[r²SCAN+U shifted to the HSE06 gap] 9R-BaMnO3 in R-3m: RI at 589 nm (polarization ⊥ c) = 2.33, refractive index along the c axis at 589 nm = 2.50
[r²SCAN shifted to the HSE06 gap] SrHgO2 in R-3m: refractive index n (λ → ∞) = 1.91, high-frequency dielectric constant ε_∞ = 3.66, index of refraction n for 589 nm light = 1.97, birefringence Δn at long wavelengths = 0.319, birefringence at 589 nm = 0.359, Abbe number V_d = 24